Crystal	Space group	System	measured	Functional	Remark	Result
TaWGeSi3	Amm2	(010) surface, 4.6 Å film	-	SevenNet-l3i5 (machine-learned potential)	-	surface energy 1.15 J/m²
BaPd2As2	P4/mmm	-	-	GGA-PBEsol	-	volume 21.1 Å³ per atom
PtCu4(001) surface	Immm	thickness t = 19.5 Å	-	SevenNet-l3i5 (machine-learned potential)	-	surface energy 1.83 J/m²
ullmannite (NiSbS)	-	(001)-oriented surface, thickness t = 6.0 Å	-	GGA-PBE	-	density of states within about 0.2 eV of the Fermi level 0.698 states/eV per atom
YAgO2	P63/mmc	under +1.2% of biaxial strain in the (0001) plane (on the ordered crystal's own axes)	-	HSE06@PBE	-	theoretical widest gap near the Fermi level 3.811 eV; theoretical gap between filled and empty levels 3.811 eV
RuCoAl2	P4/mmm	-	-	GGA-PBEsol	-	theoretical band gap 0.00 eV
Sc2InAl3N6	P31m	(10-10) surface, 9.8 Å film	-	LDA	doubtful: it includes the strain energy of another functional's geometry	surface energy 1.64 J/m²
rhombohedral perovskite LaGaO3(11-20) surface	-	thickness t = 5.5 Å	-	GGA-PBEsol	-	surface energy 0.98 J/m²
t-ZrO2	-	neutral vacancy on the zirconium sublattice, in the zirconium-rich limit, using a cell of 24 atoms	-	MACE-MPA-0 (machine-learned potential)	-	defect formation energy 15.33 eV
NaH	I4/mmm	barium replacing sodium, biaxial ε∥ = +1% on (001), doping level 1/16	-	r²SCAN	-	theoretical widest gap near the Fermi level 3.219 eV; theoretical gap between filled and empty levels 0.000 eV
In2BP2As	I-4m2	neutral indium-on-arsenic antisite defect, 30-site supercell	-	LDA	doubtful	density of states within about 0.4 eV of the Fermi level 0.231 states/eV per atom
TiNbSi4	Amm2	-	-	PET-MAD-S 1.6 (machine-learned potential)	-	shear modulus (Hill average) 94.10 GPa; Young's modulus (Hill average) 230.6 GPa
Cd3Hg3Se2Te4	P3m1	gallium replacing cadmium (next to 3 Se and 1 Te), 1 of 9 replaced	-	GGA-PBEsol	doubtful: the moment doesn't fit the electron count, so bands are partly filled on this k-mesh	net spin moment of the cell 0.555 μB; largest spin moment on one atom 0.087 μB
Sc3AlN4	R-3m	-	-	PBE0	-	theoretical widest gap near the Fermi level 1.929 eV; theoretical gap between filled and empty levels 1.929 eV
SnSi2CGe2	Imm2	-	-	PET-OMAD-S (machine-learned potential)	-	shear modulus (Hill average) 51.43 GPa; Young's modulus (Hill average) 129.6 GPa
ZnCr2O4	I4_1/amd	nitrogen replacing oxygen, 1 of 16 replaced	-	r2SCAN+rVV10	-	net spin moment of the cell 1 μB; largest spin moment on one atom 2.404 μB
CoPd(11-20) surface	R-3m	thickness t = 4.0 Å	bulk Pd0.5Co0.5 (alloy): band gap 0 eV (metallic, no gap)	GGA-PBE	-	theoretical band gap 0.00 eV
HfNi2Sb(10-10) surface	P6_3/mmc	thickness t = 3.7 Å	-	GGA-PBE	-	theoretical band gap 0.00 eV
Ti3Ta3Al2C4	P-3m1	neutral vacancy on the carbon sublattice (site 1 of 2), 48-atom simulation cell, with respect to the elemental phases	-	r²SCAN	doubtful	defect formation energy 2.83 eV
Al3PAs2(11-20) surface	P3m1	thickness t = 9.9 Å	-	vdW-DF-cx	-	ionization potential 5.35 eV
Nb2Mo3(100) surface	C2/m	thickness t = 19.4 Å	-	GGA-PBEsol	-	surface energy 3.22 J/m²
15R-ZnS(11-20) surface	R3m	thickness t = 5.7 Å	ZnS (phase not stated): ionisation energy 7.5 eV (photothreshold)	GGA-PBEsol	-	ionization potential 6.13 eV
rutile SnO2	P42/mnm	neutral Sn vacancy, 24-atom cell	-	LDA	-	net spin moment of the cell 3.928 μB; largest spin moment on one atom 0.668 μB
diamond cubic Si	Fd-3m	(001) surface, 8.2 Å film, hydrogen-capped	-	LDA	-	surface energy relative to the bulk and H2 molecules 0.166 J/m²
Au(110) surface	-	thickness t = 7.2 Å	Au (fcc, Fm-3m): mean surface energy 1.4 J/m² (solid surface tension)	SevenNet-l3i5 (machine-learned potential)	-	surface energy 0.95 J/m²
ordered YBiSe1.5Te1.5	Cm	free-standing 2D crystal, 1 ML	-	LDA	-	mean electron mass 0.16 electron masses
rhombohedral BN	-	free-standing 2D crystal, thickness of 2 layers	-	rev-vdW-DF2	doubtful	ionization potential 5.90 eV
Ti2Nb2CN3	Pmmm	vanadium replacing titanium (next to 6 N), 1 of 8 replaced	-	PET-OMat-S (machine-learned potential)	-	substitution energy 1.64 eV
L10 FePt(110) surface	P4/mmm	thickness t = 7.6 Å	-	LDA (VWN)	doubtful: it includes the strain energy of another functional's geometry	surface energy 2.79 J/m²
Mo2S3Te	P3m1	neutral S-on-Mo antisite (next to 3 S and 3 Te), 24-atom cell, from the pure elements	-	PET-OMat-S+D3(BJ) (machine-learned potential)	-	defect formation energy 3.80 eV
Ag2FeNi3O8	R-3m	-	-	GGA-PBE	doubtful	volume 11.0 Å³ per atom
Sc2CSe(11-20) surface	R3m	thickness t = 7.6 Å	-	GGA-PBE	-	surface energy 0.66 J/m²